DFT results

I-transfer step from adsorbed MoI₃ to the Mo(110) surface, MoI₃* → MoI₂* + I*
functional: RPBE//rev-vdW-DF2
remark: a bond is so stretched that an adsorbate may be little more than its pieces; the barrier may be too low, as DFT didn't follow the whole path
reaction barrier measured from the adsorbed reactant: 0.14 eV